| Compound | Space group | Functional | Remark | Energy of mixing ΔE$_{mix}$ (reference states: GeSi$_5$N$_8$ and GeSi$_5$P$_8$, both in space group Pm) [meV atom⁻¹] |
|---|---|---|---|---|
| GeSi5P7N | Pm | DFT (PBE) | doubtful: the cell and its end members may not have kept one structure | -111.9 |